First-principles data

A surface Hf atom (bonded to 6 O, and to N of the adsorbate; 3.0 Å below the adsorbate-free surface's top heavy atom) beside reacted Zr(NMe2)4 (turned into C8H25N4Zr (with H from the slab, on Hf and O)) on amorphous HfO2 with 6.7 OH groups/nm² (θ = 0.84 nm⁻²) was studied in HSE06 ΔSCF on r2SCAN+rVV10 geometries (remark: its lab check passed, but had no case like this; one small patch, and a learned potential made the glass; its calibration, in a metal, may not carry over; other products may be lower; less sure for a transition metal in a compound), where its Hf 4f7/2 BE (vs. E_vac of the adsorbate-free surface, one-point calibration to experiment) equals 20.91 eV.